Simulation summary

crystal	symmetry	system	method	theoretical band-gap energy [eV]	observed
trigonal ordered KSe₀.₇₅S₀.₂₅	P3m1, trigonal	-	hybrid DFT (HSE06)	2.10	-
rhombohedral MnCo₄Ga₃	R3̄m, rhombohedral	(0001)-plane biaxial strain: -3.6%	v2-sregTM	0.00	-
triclinic LiSrCuClF₅	P1, triclinic	-	hybrid DFT (HSE06)	2.59	-
RbKAuP	P21/m	-	DFT (PBEsol)	0.80	-
orthorhombic ordered Mg₀.₇₅Zn₀.₂₅O	Cmmm, orthorhombic	(001)-plane biaxial strain: -1%	hybrid DFT (HSE06)	5.39	-
tetragonal RbCaH₂F	P4/mmm, tetragonal	uniaxial strain ε = +0.8% along [100]	DSH	6.17	-
orthorhombic Sc₄Se₃SCl₄	Fmm2, orthorhombic	(001)-plane biaxial strain: -2%	HSE06+D3(BJ)	2.14	-
Bi2Te2O7	C2/m	-	DSH	4.42	-
orthorhombic LaSbS₂F₂	Pmn2₁, orthorhombic	-	hybrid DFT (HSE06)	2.59	-
TaSeS	P2/m	-	HSE12s	0.00	TaSeS (phase not stated): band gap = 0 eV (a metal, no gap)
CdZnIn4O8	R3m	+1.6% biaxial strain in the (0001) plane	hybrid DFT (HSE06)	2.02	-
LaBN2	R-3m	-0.75% biaxial strain in the (10-10) plane	hybrid DFT (HSE06)	3.69	-
rhombohedral AlB₄N₅	R3m, rhombohedral	-	hybrid DFT (HSE06)	4.23	-
cubic VWTaRu	F4̄3m, cubic	-	hybrid DFT (HSE06)	0.00	-
monoclinic Sc₅BN₆	P2/m, monoclinic	-	hybrid DFT (HSE06)	1.17	-
orthorhombic Nb₂CSi	Imm2, orthorhombic	-	vdW-DF2	0.00	-
triclinic LiSe₅S₃	P1, triclinic	-	HSE06+D3(BJ)	0.00	-
Mg2ZrRh4In	P4/mmm	-	DFT (r2SCAN)	0.00	-
trigonal Mn₇Al₂	P3̄m1, trigonal	-	HSE03	0.00	-
rhombohedral ordered In₀.₇₅Al₀.₂₅Sb	R3m, rhombohedral	-	r²SCAN+SOC	0.18	-
Sn4Se5	I4/m	-	DFT (PBEsol)	0.00	-
orthorhombic IrCuAl₂	Cmme, orthorhombic	-	BEEF-vdW	0.00	-
W4Pt	R-3m	on the lattice of V4Pt	DFT (r2SCAN)	0.00	-
trigonal As₂Se₃	P3̄m1, trigonal	-	DFT (LDA)	0.28	As2Se3 (phase not stated): optical gap = 1.78 eV (single crystal, 298 K, photon energy where absorption coefficient is 100 cm-1)